DFT results

| compound | case | method | remark | out-of-plane IR intensity per cell [km/mol] |
|---|---|---|---|---|
| low-cristobalite SiO$_2$(101) (single-silanol coverage: 4.9 nm⁻²) | band of the O-H stretch of weakly hydrogen-bonded OH bonded to Si (one mode per cell) at the reacting site before the step O-H* + InMe3 → O-InMe2* + CH4, 1.6 nm² supercell | DFT-PBEsol | not checked against measurements | 15 |
| otherwise H-covered Si(110) | band of the bend of SiH bonded to three Si (2 modes per cell) at the reacting site after the step NH3(g) → NH2* + H* (at two bonded surface atoms (bare Si and bare Si)), 1.3 nm² cell | DFT-PBEsol | not checked against measurements; the product may have lower forms | 1.1 |